According to HSE06, Ni on La's site in hexagonal La2O3 [P-3m1] (net spin 5 μB at charge +2 and 4 μB at charge +1) (remark: the same atoms are lower as another defect; the spin is unsure; one vibration describes it poorly; from an extrapolated curve; such values missed their lab check) has a Huang Rhys factor (charge +2, from the geometry of charge +1) of 52.